{"compound": "Ni4ZnO5", "space_group": "Immm, #71", "method": "r²SCAN+U", "average electron effective mass [m_0]": 0.31}
{"compound": "Tl3Rb3GeO8", "space_group": "R-3m, #166", "method": "r2SCAN", "average electron effective mass [m_0]": 0.33}
{"compound": "Sr3MgRu2O9", "space_group": "P-3m1", "method": "r2SCAN", "average electron effective mass [m_0]": 2.50}
{"compound": "Co2CeCs2O6", "space_group": "R-3m, #166", "method": "r²SCAN+U", "average electron effective mass [m_0]": 25.00}
{"compound": "KSbSeS", "space_group": "P-1, #2", "method": "r²SCAN+rVV10", "average electron effective mass [m_0]": 0.40}
{"compound": "TcCu2Br6", "space_group": "R-3, #148", "method": "r²SCAN+rVV10", "average electron effective mass [m_0]": 2.80}
{"compound": "ordered Hf0.25Ti0.75O2", "space_group": "P-1, #2", "method": "r2SCAN", "average electron effective mass [m_0]": 8.40}
{"compound": "C12H26N6O8", "space_group": "P-1", "method": "r²SCAN+rVV10", "average electron effective mass [m_0]": 1.80}